subsurface interstitial O under the Si-terminated IrSi(011) surface, axes b < a < c, the most weakly bound atom of an adsorbed layer of 5.1 O atoms/nm² (4 per cell), with the others left on the surface, most stable site up to 2.15 Å deep
functional: rev-vdW-DF2
remark: this method missed its lab check on pure metals; the layer reconstructs the surface, and other reconstructions may be lower; a whole plane shifted sideways, so it may depend on the slab's size; metastable, as a structure with another adatom moved lies lower; reference state: metastable, as a structure with a displaced host atom lies lower
energy relative to adsorbed O: 1.02 eV

subsurface O interstitial at the Al-terminated Al3Ti(110) surface, the most weakly bound atom of an adsorbed layer of 10.0 O atoms/nm² (7 per cell), with the others left on the surface, most stable site 2.15 to 5 Å deep
functional: rev-vdW-DF2
remark: this method missed its lab check on pure metals; the layer reconstructs the surface, and other reconstructions may be lower; reference state: metastable, as a structure with one of the layer's atoms under the surface lies lower
energy relative to adsorbed O: 1.38 eV

subsurface interstitial O under the Ni-terminated δ-Ni2Si(100) surface, axes b < a < c, the most weakly bound atom of an adsorbed layer of 5.7 O atoms/nm² (3 per cell), with the others left on the surface, most stable site up to 2.15 Å deep
functional: r²SCAN+rVV10 on rescaled rev-vdW-DF2 geometries
remark: the same calculation in rev-vdW-DF2 missed its lab check on pure metals; reference state: metastable, as a structure with a displaced host atom lies lower
energy relative to adsorbed O: 1.19 eV

interstitial oxygen impurity just beneath the (111) face of iridium, the most weakly bound atom of an adsorbed layer of 10.3 O atoms/nm² (6 per cell), with the others left on the surface, most stable site up to 2.15 Å deep
functional: r²SCAN+rVV10 on rescaled rev-vdW-DF2 geometries
remark: the same calculation in rev-vdW-DF2 missed its lab check on pure metals
energy relative to adsorbed O: 2.06 eV

Si-terminated C54-TiSi2(111) with subsurface interstitial O, axes a < b < c, the most weakly bound atom of an adsorbed layer of 4.4 O atoms/nm² (3 per cell), with the others left on the surface, most stable site up to 2.15 Å deep
functional: r²SCAN+rVV10 on rescaled rev-vdW-DF2 geometries
remark: the same calculation in rev-vdW-DF2 missed its lab check on pure metals; the clean surface is partly reconstructed; metastable, as a structure with a displaced host atom lies lower
energy relative to adsorbed O: 1.39 eV

interstitial oxygen impurity just beneath the (111) face of copper, the most weakly bound atom of an adsorbed layer of 15.8 O atoms/nm² (8 per cell), with the others left on the surface, most stable site 2.15 to 4.3 Å deep
functional: BEEF-vdW on rescaled rev-vdW-DF2 geometries
remark: the same calculation in rev-vdW-DF2 missed its lab check on pure metals; metastable, as a structure with a displaced host atom lies over 1 eV lower; reference state: magnetic, but relaxed without spin; reference state: metastable, as a structure with a displaced host atom lies over 1 eV lower
energy relative to adsorbed O: -1.76 eV

subsurface interstitial O under the Al/Co-terminated CoAl(110) surface, the most weakly bound atom of an adsorbed layer of 10.3 O atoms/nm² (7 per cell), with the others left on the surface, most stable site up to 2.15 Å deep
functional: r²SCAN+rVV10 on rescaled rev-vdW-DF2 geometries
remark: the same calculation in rev-vdW-DF2 missed its lab check on pure metals; the slab may have a lower magnetic state; metastable, as a structure with another adatom moved lies lower; reference state: magnetic, but relaxed without spin
energy relative to adsorbed O: 1.28 eV

subsurface O interstitial at the Si-terminated PtSi(011) surface, axes b < a < c, the most weakly bound atom of an adsorbed layer of 10.1 O atoms/nm² (8 per cell), with the others left on the surface, most stable site up to 2.37 Å deep
functional: rev-vdW-DF2
remark: this method missed its lab check on pure metals; a host atom moved far off its site; metastable, as a structure with a displaced host atom lies over 1 eV lower; reference state: metastable, as a structure with a displaced host atom lies over 1 eV lower
energy relative to adsorbed O: -0.37 eV

subsurface interstitial O under the Al/Ni-terminated NiAl(110) surface, the most weakly bound atom of an adsorbed layer of 5.7 O atoms/nm² (4 per cell), with the others left on the surface, most stable site 2.15 to 4.3 Å deep
functional: BEEF-vdW on rescaled rev-vdW-DF2 geometries
remark: the same calculation in rev-vdW-DF2 missed its lab check on pure metals; reference state: metastable, as a structure with another adatom moved lies lower
energy relative to adsorbed O: 2.36 eV

subsurface O interstitial at the Si-terminated Mo3Si(110) surface, the most weakly bound atom of an adsorbed layer of 4.4 O atoms/nm² (3 per cell), with the others left on the surface, most stable site 2.15 to 4.3 Å deep
functional: rev-vdW-DF2
remark: this method missed its lab check on pure metals
energy relative to adsorbed O: 3.22 eV